Calculated properties

WPt3 (P4/mmm); optB88-vdW; N(E) within ~0.2 eV of EF: 0.790 states/eV per atom; average Fermi velocity: 4.998 10⁵ m/s
Rb2Cu2SSe (Amm2); DFT (r2SCAN); crystal density: 3.592 g/cm³; ⟨dNN⟩: 2.587 Å; lattice parameter a: 5.004 Å; unit-cell parameter b: 5.105 Å; c lattice constant: 14.81 Å; average distance from the Rb site to its 9 nearest neighbors: 3.567 Å
Lu3AsS2 (P-3m1); r²SCAN+SOC; volume per atom: 20.4 Å^3/atom
Mg2CaBN3 (P63/mmc), -0.5% biaxial strain parallel to (0001); hybrid DFT (HSE06); volume per atom: 14.2 Å^3/atom
BeZn4S3Te2 (R3m); DFT (PBEsol); electron effective mass m*: 0.15 mₑ
In2GaAs2Bi (Cm); hybrid DFT (HSE06); calculated band-gap energy: 0.00 eV
MgHfAg4 (Cmmm), at 6 GPa; DFT (r2SCAN) (remark: without LO-TO splitting); ω_max(Γ): 253 1/cm
SnSi2Ge3 (P3m1); PET-OMat-S (machine-learned potential); volume per atom: 24.5 Å^3/atom